Calculated properties

formula  symmetry  theory  mean separation ⟨d⟩ between lithium and its 6 closest neighbors [Å]
monoclinic LiRuO3  #12  r2SCAN meta-GGA  2.078
Na3LiPo4Se4S4  C222  GGA-PBEsol  2.857